Calculated properties

| formula | case | method | remark | enthalpy of mixing from the two-dimensional end members InSiTe$_3$ and InSiS$_3$ of the same structure type [meV per atom] |
|---|---|---|---|---|
| ordered InSiTe$_{0.5}$S$_{2.5}$ | atomically thin sheet | PET-OMAD-S (machine-learned potential) | doubtful: the cell and its end members may not have kept one structure | 10.77 |